{"formula": "TiTaNbC3", "sg": "P-3m1, No. 164", "xc": "hybrid DFT (HSE06)", "bulk modulus [GPa]": 317}
{"formula": "BaMgAu2Ga", "sg": "I-4m2", "xc": "DFT-PBEsol", "bulk modulus [GPa]": 61}
{"formula": "NbRuIrCo", "sg": "Pmmm, No. 47", "xc": "PET-OMat-S (machine-learned potential)", "bulk modulus [GPa]": 256}
{"formula": "LaAl2Si2", "sg": "P-3m1", "xc": "DFT (r2SCAN)", "bulk modulus [GPa]": 78}
{"formula": "SrTaNO2", "sg": "I4cm, No. 108", "xc": "DFT-PBEsol", "bulk modulus [GPa]": 154}
{"formula": "Mg4RhAg", "sg": "P4/mmm, No. 123", "xc": "DFT-PBEsol", "bulk modulus [GPa]": 65}
{"formula": "Sn2Pb3Si3", "sg": "Cmm2, No. 35", "xc": "PET-MAD-S 1.6 (machine-learned potential)", "bulk modulus [GPa]": 47}
{"formula": "Ba6SrCa2Zn3", "sg": "Cmm2, No. 35", "xc": "PET-OMAD-S (machine-learned potential)", "bulk modulus [GPa]": 13}
{"formula": "CsBa2TlI6", "sg": "R3", "xc": "PET-MAD-S 1.6 (machine-learned potential)", "bulk modulus [GPa]": 12}
{"formula": "BaAlSiF", "sg": "P4/nmm, No. 129", "xc": "hybrid DFT (HSE06)", "bulk modulus [GPa]": 53}
{"formula": "TiZnBi", "sg": "I4/mmm, No. 139", "xc": "PET-OMat-S (machine-learned potential)", "bulk modulus [GPa]": 60}
{"formula": "Be3Zn3S4Te2", "sg": "P3m1, No. 156", "xc": "DFT-PBEsol", "bulk modulus [GPa]": 73}
{"formula": "Ru2Ge", "sg": "Immm, No. 71", "xc": "PET-MAD-S 1.6 (machine-learned potential)", "bulk modulus [GPa]": 225}
{"formula": "KTlSi", "sg": "P-6m2, No. 187", "xc": "DFT-PBEsol", "bulk modulus [GPa]": 26}
{"formula": "BaSc2La", "sg": "P4/mmm, No. 123", "xc": "DFT-PBEsol", "bulk modulus [GPa]": 25}
{"formula": "ZrNb3CN3", "sg": "Amm2", "xc": "PET-OMAD-S (machine-learned potential)", "bulk modulus [GPa]": 266}
{"formula": "Ti2VCN2", "sg": "I4/mmm, No. 139", "xc": "PET-OMAD-S (machine-learned potential)", "bulk modulus [GPa]": 275}
{"formula": "Au4Ni3", "sg": "I4/mmm", "xc": "DFT-PBEsol", "bulk modulus [GPa]": 189}
{"formula": "Ti2TaN3", "sg": "I4/mmm", "xc": "DFT-PBEsol", "bulk modulus [GPa]": 317}
{"formula": "AcScWO6", "sg": "P312", "xc": "SevenNet-0+D3(BJ) (machine-learned potential)", "bulk modulus [GPa]": 116}
{"formula": "ordered GaP0.6Sb0.4", "sg": "I-4m2, No. 119", "xc": "DFT-PBEsol", "bulk modulus [GPa]": 69}
{"formula": "Cu2GaBSe4", "sg": "I-4, No. 82", "xc": "DFT-PBEsol", "bulk modulus [GPa]": 84}
{"formula": "NaAlS2", "sg": "C2/c, No. 15", "xc": "DFT-PBEsol", "bulk modulus [GPa]": 24}
{"formula": "Ag2B2Te3Se", "sg": "C2, No. 5", "xc": "SevenNet-l3i5 (machine-learned potential)", "bulk modulus [GPa]": 40}
{"formula": "Sr5S4Se", "sg": "C2/m", "xc": "SevenNet-0 (machine-learned potential)", "bulk modulus [GPa]": 47}
{"formula": "Zr2AuGa", "sg": "Pmmm, No. 47", "xc": "PET-OMat-S (machine-learned potential)", "bulk modulus [GPa]": 113}
{"formula": "BeO", "sg": "Pm-3n", "xc": "PET-OMAD-S (machine-learned potential)", "bulk modulus [GPa]": 170, "experimental value": "BeO (P63mc): bulk modulus 220 GPa (room temperature or extrapolated to static limit)"}
{"formula": "TiPd4", "sg": "I4/m, No. 87", "xc": "DFT-PBEsol", "bulk modulus [GPa]": 201}
{"formula": "LaRu2Zn2C", "sg": "P4/mmm, No. 123", "xc": "PET-OMAD-S (machine-learned potential)", "bulk modulus [GPa]": 153}
{"formula": "Hf3FeRh2", "sg": "P4/mmm, No. 123", "xc": "SevenNet-0 (machine-learned potential)", "remark": "doubtful: it relaxed to a cell whose proportions differ from the given one's by over 8%", "bulk modulus [GPa]": 161}
{"formula": "ZrRuN", "sg": "P4/nmm, No. 129", "xc": "DFT-PBEsol", "bulk modulus [GPa]": 270}
{"formula": "YZrIr2Al", "sg": "I-4m2, No. 119", "xc": "DFT-PBEsol", "bulk modulus [GPa]": 146}